Computed values

At the MACE-MPA-0 (machine-learned potential) level, PtSn₄ in Ccce shows an E_form of -0.29 eV per atom.

According to WC, gold on the silicon site in Zn₂SiO₄-V in Imma (1 in 4) has a total magnetic moment per cell of 0.991 Bohr magnetons and a maximum local spin moment of 0.259 Bohr magnetons.